CuGeAsSe [R3m, No. 160], (11-20) facet, 3.9 Å thick film by r2SCAN+SOC -> ionization potential (IP) 5.32 eV
SrBi2O6 [P-31m, No. 162], Ru substitutional on Bi (Ru_Bi), 1 out of 6 by AM05 -> energy of substitution -0.20 eV
BaZnAl2 [R-3m, No. 166] by PET-MAD-S 1.6 (machine-learned potential) -> incompressibility 42 GPa
MnAu6Ag2 [C2/m, No. 12] by PBEsol -> average volume per atom 16.6 Å³/atom
Ba2SeH2 [P-3m1, No. 164], neutral H self-interstitial (H_i), 30-atom host supercell by r2SCAN -> maximum host-atom displacement 0.140 angstrom
SrB2C2 [I4/mcm, No. 140] by AM05 -> average volume per atom 11.9 Å³/atom
Ba2Pd6GaAs [R-3m, No. 166] by PBEsol -> elastic tensor component C33 114.7 GPa, elastic tensor component C44 16.63 GPa, ν (Hill average) 0.385, longitudinal acoustic velocity (polycrystalline average) 3.858 km s⁻¹, transverse elastic wave velocity in the polycrystal 1.667 km s⁻¹, θ_D^el 202.2 K
CuAlTe2 [I-42d, No. 122], Ge substitutional on Te (Ge_Te), doped with 25% germanium by PBEsol -> calculated widest DOS gap near the Fermi level E_F 0.658 eV, calculated energy separation between the highest filled and lowest empty states 0.658 eV [observed: undoped CuAlTe2 (I-42d): band gap 2.06 eV]